At the r²SCAN level, Sc4Sb3 (100) (I-43d) shows a γ_surf of 0.9 J/m^2.
At the r²SCAN+rVV10 level, Tl2CdBr2Cl2 (001) (Ama2) shows a γ_surf of 0.3 J/m^2.
According to r²SCAN, PuNi3-type NdIr3 (0001) has a γ_surf of 1.9 J/m^2.
According to r²SCAN, Zn2Sn2As3P (31-1) (C2) (remark: may be polar) has a γ_surf of 0.8 J/m^2.